Computed values

When an Al4Mn3Ge2(201) slab [C2] is calculated with r2SCAN, the surface energy is 1.1 J/m2. When the (10-1) surface of Cu2ZnSnO4 [C2/m] is calculated with r2SCAN, the surface energy is 1.0 J/m2. We ran r2SCAN on an AlCoFe(10-10) slab [P3m1] and found that its surface energy is 2.4 J/m2. When a Ta5N6(10-12) slab [P63/mcm] is calculated with r2SCAN, the surface energy is 2.1 J/m2. We ran r²SCAN+rVV10 on an ordered Zr0.5Ti0.5Te2(001) slab [P2/m] and found that its surface energy is 0.2 J/m2. We ran r2SCAN on an ordered CsHg0.5Cd0.5F3(100) slab [Fm-3m] and found that its surface energy is 0.4 J/m2. We ran r2SCAN on the (110) surface of Cs4Te3O9 [C2] and found that its surface energy is 0.2 J/m2. We ran r²SCAN+rVV10 on a HgTe3(211) slab [Im-3m] and found that its surface energy is 0.4 J/m2. We ran r²SCAN+rVV10 on an In11YN12(11-20) slab [P3m1] and found that its surface energy is 1.7 J/m2. When a GaLi3H(310) slab [Pm-3m] is calculated with r2SCAN, the surface energy is 0.5 J/m2. We ran r²SCAN+rVV10 on a RuTiTe(331) slab [F-43m] (remark: may be polar) and found that its surface energy is 1.8 J/m2. We ran r²SCAN+rVV10 on a GaSiPSe(0001) slab [R3m] and found that its surface energy is 0.1 J/m2. We ran r²SCAN+rVV10 on a NbTlI3Br2Cl(021) slab [P1] and found that its surface energy is 0.2 J/m2. We ran r2SCAN on a Zr3Si2(111) slab [P4/mbm] and found that its surface energy is 2.1 J/m2. When the (0001) surface of SnBi2Sb2 [P-3m1] is calculated with r2SCAN, the surface energy is 0.2 J/m2. When an Al19Ga5Fe7(100) slab [Pm] (no spin) is calculated with r2SCAN, the surface energy is 1.5 J/m2. When a PSe(10-6) slab [P21/c] is calculated with r²SCAN+rVV10, the surface energy is 0.1 J/m2. We ran r2SCAN on a Ca2Tl2O5(110) slab [C2/m] and found that its surface energy is 0.9 J/m2. When a Zr2O(11-21) slab [P-31m] is calculated with r2SCAN, the surface energy is 1.7 J/m2. We ran r²SCAN+rVV10 on a Ga2CdGeAs4(120) slab [Pmn21] and found that its surface energy is 0.7 J/m2. We ran r²SCAN+rVV10 on a NOF3(02-21) slab [R3m] and found that its surface energy is 0.1 J/m2. When an In2MgGeN4(102) slab [I-4] is calculated with r²SCAN+rVV10, the surface energy is 1.9 J/m2. When a VCs2Se3(111) slab [Cmcm] is calculated with r2SCAN, the surface energy is 0.2 J/m2. We ran r2SCAN on the (210) surface of NaAuGe2Cl6 [Pa-3] and found that its surface energy is 0.1 J/m2.